DFT results

1. Mg in place of Hf at the 180° domain wall on (010) in polar orthorhombic (Pca21) Hf0.5Zr0.5O2, with the tetragonal pattern reversed and the polar layers in register, which is locally Pbca, cations ordered in planes that alternate along c, charge -2, defect at (0, 0, 0) of the non-polar parent's cell, one defect per 53 Å² of wall: r2SCAN+rVV10 (remark: not checked against measurements; uncorrected for its images' field, which can attract the wall) domain-wall binding energy of the defect (positive = bound) 0.038 eV, magnitude of the defect energy difference between the two domains 0.000 eV
2. 4H-SiC, Mn replacing Si, -2 charge state with 5 unpaired electrons, at the Si k site of the 4H polytype, orientationally averaged, excluding scattering by free carriers: r2SCAN + T-matrix and Boltzmann transport (remark: this method missed its lab check on dopants that give free carriers; the defect's scattering is probably a little low; leaves out scattering by the defect's spin or reorientation) defect concentration for a 10% reduction in lattice thermal conductivity at room temperature 4e+18 cm^-3, defect concentration for a 50% reduction in lattice thermal conductivity at room temperature 9.2e+19 cm^-3
3. reaction Ru(tmm)(CO)2* → Ru(CO)2* + tmm* on Al-terminated RuAl(100), tmm: trimethylenemethane: harmonic transition-state theory on r2SCAN+rVV10//rev-vdW-DF2 (remark: the same calculation in rev-vdW-DF2 missed its lab check on barriers) log10 of the reverse rate constant in s⁻¹ at 300 °C, per site at unit coverages 8.6
4. CH<sub>3</sub>CH<sub>2</sub>CH<sub>2</sub>CH<sub>3</sub> on Si-terminated hexagonal MoSi<sub>2</sub>(10-11): detailed balance with unit sticking on r2SCAN+rVV10//rev-vdW-DF2 (remark: the same calculation in rev-vdW-DF2 missed its lab check on binding energies) log10(k<sub>des</sub>/s⁻¹) at 200 °C 11.5, log10(k<sub>des</sub>/s⁻¹) at 300 °C 12.1, log10(k<sub>des</sub>/s⁻¹) at 400 °C 12.4
5. AlN (wurtzite), Mg content 16.7% and Zr content 16.7% of cation sites, (0001) film, biaxial strain ε = +2%, one quasi-random cation arrangement in an Al<sub>32</sub>Mg<sub>8</sub>Zr<sub>8</sub>N<sub>48</sub> cell: HSE06 on r2SCAN+rVV10 geometries (remark: this method missed its lab check) theoretical bandgap (counting any defect levels) 2.95 eV
6. SiMe4 adsorbed on bare AlN(10-10), coverage 1.08 per nm², reacted: split into SiC3H9 (on Al and N) and CH3 (on Al), 1 Si-C bond opened: HSE06-D3//r2SCAN+rVV10 (remark: not checked against measurements; other products may be lower) reactive chemisorption energy, gas-phase reference (negative = exothermic) -2.55 eV
7. HBr-treated Al<sub>2</sub>O<sub>3</sub>(0001) (alpha phase, bare before treatment, 2.9 molecules adsorbed per nm²), 1.37 nm² surface cell: r2SCAN+rVV10 (remark: from a provisional projection) ICOHP_avg,before of retained O–Al back bonds for surface O that ends up bonded to 1 added H -5.83 eV, ⟨ICOHP⟩ of intact O–Al backbonds, after modification, surface O with 1 added H -4.01 eV
8. pristine Co(0001), surface Co atom (bonded to 9 Co, and to Si and Cl of the adsorbate; 0.2 Å above the adsorbate-free surface's top heavy atom; one of 3 alike) beside reacted Si2Cl6 (split into Cl3Si2 (on Co) and 3 × Cl (on Co)), coverage 1.19 × 10¹⁴ cm⁻²: r2SCAN on r2SCAN+rVV10 geometries (remark: other products may be lower) Q<sub>Bader</sub> of Co (ground state) -0.01 e, QTAIM charge of Co in the presence of the core hole, including the hole's charge -0.09 e, ground-state μ<sub>spin</sub>(Co) 1.61 Bohr magnetons, local spin moment m<sub>s</sub>(Co) with the core hole present 0.32 Bohr magnetons, spread of the Co 2p3/2 initial-state shifts across like atoms (highest minus lowest) 0.06 eV
9. amorphous In-Ga-Zn oxide (In:Ga:Zn = 2:1:3), In atom (bonded to 7 O; 3.92 Å from the defect) at interstitial H (charge +1; as a hydroxyl; nearest metals Zn at 2.3 Å, In at 2.3 Å, Zn at 2.4 Å, Ga at 2.7 Å and Zn at 3.0 Å): r2SCAN meta-GGA (remark: not checked against measurements; a learned potential made the glass; without the cell's charged background, about 0.2 eV higher per unit of positive charge; with the core hole its sign may differ) In 1s binding energy shift in the initial-state approximation, relative to the In mean in the pristine film -0.09 eV, initial-state In 1s core-level binding energy shift relative to the same atom in the defect-free structure 0.16 eV
10. A-La<sub>2</sub>O<sub>3</sub>, Mo in an interstitial position: r2SCAN with HSE06 band edges (remark: a lower state may be missing; a charge may not be stable) zero-phonon transition energy for hole capture by the q = +1 defect 3.02 eV, E<sub>rel</sub> (h⁺ capture at q = +1) 1.04 eV, mean energy of the phonons coupled to hole capture by a centre of charge +1 40 meV, lower bound on the electron–phonon coupling strength (Huang–Rhys S) for hole capture at defect charge +1 26.1, classical barrier ΔE<sub>b</sub> for non-radiative hole capture in the +1 charge state 0.95 eV, spectral width of the emission at room temperature (h⁺ capture, initial q = +1) 0.59 eV
11. B20 PtAl (P213), (110) top surface, current in that plane and perpendicular to [001], single crystal with fully diffuse surfaces: r2SCAN + a Boltzmann size-effect model (remark: not checked against measurements; its bulk resistivity comes from a calculation that missed its lab check; leaves out conduction by topological surface states) resistivity at 295 K for a film thickness of 5 nm 49.9 μΩ-cm, resistivity at 295 K for a film thickness of 10 nm 37.0 μΩ-cm, resistivity at 295 K for a film thickness of 20 nm 29.8 μΩ-cm
12. Ni(NH<sub>3</sub>)(g) dissociating to Ni(g) and NH<sub>3</sub>(g): CCSD(T)//ωB97X-D3(BJ) (remark: not checked against measurements; a ground state's spin is unsure) ΔE<sub>diss</sub>(0 K) 0.80 eV